Calculated properties

[HSE06//r²SCAN+rVV10] initially bare bixbyite Y2O3(111), after replacing 9.3 O per nm² by S, reaction O(surface) + 1/2 S2(g) → S(surface) + 1/2 O2(g), 1.94 nm² cell (remark: not checked against measurements; a rebuilt layer, which a real surface needn't reach): mean ΔE_rxn from zero up to this coverage = 1.80 eV
[RPBE//r²SCAN+rVV10] β-Si3N4(0001) with 6.0 NH2 and 6.0 NH per nm², reaction N-H* + B(NMe2)3 → N-B(NMe2)2* + HNMe2 (first ligand exchange), 1.50 nm² cell (remark: r2SCAN+rVV10 missed its lab check on barriers): forward barrier from the adsorbed state = 2.66 eV, barrier height measured from the separated reactants = 3.13 eV, back-reaction barrier from the surface-bound products = 2.24 eV, overall energy barrier including desorption (largest rise from any state to a subsequent one) = 3.13 eV
[r²SCAN+rVV10] Si(100)-(2×1), with one H on each dimer atom, reaction Si-H* + P(NMe2)3 → Si-P(NMe2)2* + HNMe2 (ligand exchange on a hydrogen-ended surface), 1.18 nm² cell (remark: not checked against measurements): adsorption energy E_ads of the reactant (negative = exothermic) = -0.51 eV, reaction energy from separated reactants to separated products = -0.32 eV, ΔE from infinitely separated reactants to infinitely separated products for the best of the sites tested = -0.43 eV
[ωB97M-V//ωB97X-D3(BJ)] the gas-phase oxidative addition RhCl3 + HBr → RhHBrCl3 (remark: this method missed its lab check on activation energies; a ground state's spin is unsure): enthalpy of activation at 298 K (triplet pathway, from separated reactants) = 78.6 kJ/mol
[optB88-vdW on rev-vdW-DF2 geometries] pristine Ag(111), ordered monolayer of the alkyne C14H26 (R-C≡CH → RCC* + ½ H2, R = dodecyl), 5.56 molecules/nm², 2 per cell (remark: not checked against measurements): SAM formation energy per molecule vs the unfunctionalized surface and gas-phase precursor (negative if exothermic) = -1.41 eV
[optB88-vdW//rev-vdW-DF2] SiH₂F₂ adsorbate on the Si/Ti-terminated Ti₅Si₃(0001) facet (remark: the same calculation in rev-vdW-DF2 missed its lab check on binding energies; the program warned about an electronic state): harmonic-oscillator adsorption free energy at 10 Pa, 200 °C = -0.96 eV, harmonic-oscillator adsorption free energy at 10 Pa, 300 °C = -0.69 eV, harmonic-oscillator adsorption free energy at 10 Pa, 400 °C = -0.42 eV
[harmonic transition-state theory on optB88-vdW//rev-vdW-DF2] the reaction CH3OH* → CH3O* + H* on Rh(211) precovered with 1.7 hfac per nm², 1.78 nm² cell, hfac: hexafluoroacetylacetonate (remark: the same calculation in rev-vdW-DF2 missed its lab check on clean surfaces' barriers; the layer has a lower arrangement that the search missed; the search may have missed a lower arrangement of the layer; any barrier to entering the layer is left out): decadic logarithm of the reactive sticking coefficient at 300 °C in the absence of blocking by the layer = -0.5
[binary-encounter-Bethe (BEB) theory on G0W0 levels//ωB97X-D3(BJ)] gaseous Sc(NMe2)3, name: tris(dimethylamido)scandium (remark: not checked against measurements): Maxwellian-averaged ionization rate coefficient at an electron temperature of 2 eV = 1.5e-15 m³/s, Maxwellian-averaged ionization rate coefficient at an electron temperature of 3 eV = 9.2e-15 m³/s, Maxwellian-averaged ionization rate coefficient at an electron temperature of 5 eV = 5e-14 m³/s, Maxwellian-averaged ionization rate coefficient at an electron temperature of 10 eV = 2.3e-13 m³/s